Calculated properties

crystal; symmetry; case; functional; result
Al5Mn; P6_322, No. 182; -; hybrid DFT (HSE06); density of states within about 0.4 eV of the Fermi level 0.228 states/eV per atom
Nb5Co4Ru2Pt; Imm2; -; HISS; density of states within about 0.4 eV of the Fermi level 0.558 states/eV per atom
CaPt3Sc2; P4/mmm, No. 123; substitutional nickel impurity at the platinum site (NiPt) (14-fold site), site fraction 1/12; WC; density of states within about 0.4 eV of the Fermi level 0.521 states/eV per atom
Ni8PdPt6; C2/m, No. 12; neutral platinum vacancy defect (VPt) (site 2 of 2), 30-atom supercell; DFT-PBEsol; "density of states within about 0.4 eV of the Fermi level 1.488 states/eV per atom; spin polarisation near the Fermi level -43.12 %; net spin moment of the cell 15.56 μB; largest spin moment on one atom 0.822 μB"
CaCu11Si; P-1, No. 2; neutral silicon antisite on the copper site (SiCu) (next to 8 Cu and 2 Si), 26-atom supercell; DFT (r2SCAN); density of states within about 0.4 eV of the Fermi level 0.313 states/eV per atom
FeIr2Nb; P4/mmm, No. 123; substitutional titanium impurity at the niobium site (TiNb), site fraction 1/8; DFT (r2SCAN); "density of states within about 0.4 eV of the Fermi level 0.691 states/eV per atom; spin polarisation near the Fermi level -8.34 %; net spin moment of the cell 15.3 μB; largest spin moment on one atom 2.404 μB"
NiPTi; Pnma, No. 62; substitutional platinum impurity at the nickel site (PtNi), site fraction 1/8; DFT (r2SCAN); density of states within about 0.4 eV of the Fermi level 0.628 states/eV per atom
PdAl2; Fm-3m; Zr substituting for Al, 1 in 16; AM05; density of states within about 0.4 eV of the Fermi level 0.439 states/eV per atom